Simulation summary

HSE06 hybrid DFT predicts that a Si vacancy with added 4 H near the interface of Si$_{4}$O$_{5}$N$_{2}$ on Si(001) (3.4 Å into the Si from interface 1) (remark: one site in one model; a nearby site is lower; a lower state of another sort isn't counted; a broken-symmetry spin state; not checked against measurements) has a binding energy (positive if bound) relative to 4 separate atoms of interstitial H 5.5 Å into the Si (Fermi level at mid-gap of Si) of 8.66 eV.